Crystal & Symmetry & System & Theory & Magnetization M [μB per atom] & experimental value \\
\hline
tetragonal Sr$_2$TiRuO$_6$ & P4/mmm, No. 123 & shear strain of +4.5% between the [100] and [001] directions & DFT-PBE & 0.07 & - \\
cubic FeNi & Pm$\bar{3}$m, No. 221 & - & DFT-PBEsol & 1.74 & Fe0.5Ni0.5 (alloy, Fm-3m): saturation moment per atom 1.56 μB (single crystal, 300 K, disordered, volume magnetization) \\
tetragonal TiW & P4/mmm, No. 123 & - & DFT-PBE & 0.18 & - \\
orthorhombic MgCoNi & Amm2, No. 38 & - & DFT-PBE & 0.55 & - \\